Simulation summary

1. Ni3Ir in I4/mmm: r2SCAN Ni 3d orbital occupancy per atom 8.8, centre of gravity of the occupied Ni 3d states with respect to the Fermi energy -2.28 eV, Ir 5d orbital occupancy per atom 8.1, centre of gravity of the occupied Ir 5d states with respect to the Fermi energy -3.45 eV
2. Sr2EuCu2GaO7 in Ima2: r2SCAN+U nearest-neighbour bond length d(Ga–O) 1.83 Å, nearest-neighbour bond length d(Cu–O) 1.93 Å, nearest-neighbour bond length d(Eu–O) 2.42 Å, nearest-neighbour bond length d(Sr–O) 2.46 Å
3. Cs₂GeSe₃ in No. 12: r2SCAN+rVV10 C44 4.5 GPa, C55 9.4 GPa, C66 2.2 GPa, C15 6.6 GPa, C25 0.1 GPa, C35 -0.9 GPa
4. SnAlRu₂ in No. 123: r2SCAN formation enthalpy -0.39 eV atom⁻¹
5. C₆H₁₀NNaO₉S in No. 2: r2SCAN + SOC r2SCAN Eg w/ SOC 2.54 eV
6. Ga₂Pd₂Mg₃ in No. 166: r2SCAN average QTAIM atomic volume of Mg 6.4 Å^3, average QTAIM atomic volume of Pd 29.5 Å^3, average QTAIM atomic volume of Ga 20.5 Å^3
7. Ga₂PtZr₂ in No. 127: r2SCAN plasma energy ħω_p 2.27 eV, RMS Fermi velocity 3.11 ×10⁵ m/s, interconnect figure of merit ρλ 33.4 ×10⁻¹⁶ Ω m², minimum plasma frequency 1.97 eV, Drude plasma energy (maximum over directions) 2.77 eV, product of bulk resistivity and mean free path (ρ0λ) along the optimal axis 24.0 ×10⁻¹⁶ Ω m²
8. SnPt₂La₆ in No. 71: r2SCAN mean atomic volume 31.6 Å^3/atom